At the revTPSS level, 4H-SiC (at 12 GPa, starting from the P63mc structure (form 1)) shows a theoretical band gap of 2.09 eV. Measurements on SiC (4H, P63mc) at ambient pressure find a band gap of 3.23 eV (approximate).

At the DFT-LDA level, Bi4S3Te3 (Immm) (at 2 GPa) shows an atomic volume of 26.2 Å3/atom.